{"compound": "a-InGaZnO4 (low density, 5.24 g/cc)", "system": "O atom (bonded to 1 In, 1 Ga and 2 Zn; 3.74 Å from the defect) at an O vacancy (charge +2; the missing O was bonded to 2 In and 2 Zn; nearest metals In at 2.4 Å, Zn at 2.4 Å, Zn at 2.5 Å, In at 2.7 Å and Ga at 3.4 Å)", "method": "r²SCAN", "remark": "not checked against measurements; a learned potential made the glass; without the cell's charged background, about 0.2 eV higher per unit of positive charge; with the core hole its sign may differ", "O 1s XPS binding energy shift (initial-state approximation) referenced to the mean of all O sites in the defect-free film [eV]": 0.18, "change in the atom's initial-state O 1s binding energy on introducing the defect [eV]": 0.33}